DFT results

Q: What does LDA give for triclinic WMoTeSe3 in P1 (under uniaxial strain of +2% in the [001] direction)?
A: The hole effective mass (harmonic mean over directions) is 1.016 m0.

Q: What does PBEsol give for Li4Br3Cl in Pm-3m (+2.25% shear strain between [001] and [110])?
A: The hole effective mass (harmonic mean over directions) is 0.898 m0, the ΔE vs. the undeformed cell is 0.626 meV/atom and the σ_shear is 0.469 GPa.

Q: What does PBEsol give for tetragonal Pb2HfZrO6 in P4/mmm (remark: doubtful)?
A: The hole effective mass (harmonic mean over directions) is 0.467 m0.

Task: estimate the PBE result for tetragonal Hf2ZrTiS8 in P-42m (P = 2.5 GPa) (remark: doubtful).
Answer: hole effective mass (harmonic mean over directions) 0.815 m0

Task: estimate the WC result for rhombohedral CdZn4S5 in R3m.
Answer: hole effective mass (harmonic mean over directions) 0.491 m0

Task: estimate the PBEsol result for orthorhombic La3NbO7 in Cmcm (under uniaxial strain of +2.4% in the [100] direction).
Answer: hole effective mass (harmonic mean over directions) 1.956 m0

Task: estimate the PBEsol result for NaY2FeO6 in R-3 (remark: doubtful).
Answer: hole effective mass (harmonic mean over directions) 0.897 m0

Task: estimate the PBE+D3 result for orthorhombic Al4PSb3 in Pmm2 (+2% biaxial strain in (001), no Poisson relaxation) (remark: doubtful).
Answer: hole effective mass (harmonic mean over directions) 0.357 m0

Task: estimate the PBEsol result for tetragonal Ca2TiSnO6 in P4/mmm.
Answer: hole effective mass (harmonic mean over directions) 1.125 m0

Q: What does r²SCAN give for monoclinic Na2AgBi3S6 in C2/m (under biaxial strain of +0.5% in the (001) plane)?
A: The hole effective mass (harmonic mean over directions) is 0.513 m0.

Q: What does PBE give for orthorhombic AlB2N3 in Imm2 (remark: doubtful)?
A: The hole effective mass (harmonic mean over directions) is 0.756 m0.

Q: What does PBE give for orthorhombic HfWO5 in Pmn21 (remark: doubtful)?
A: The hole effective mass (harmonic mean over directions) is 1.694 m0.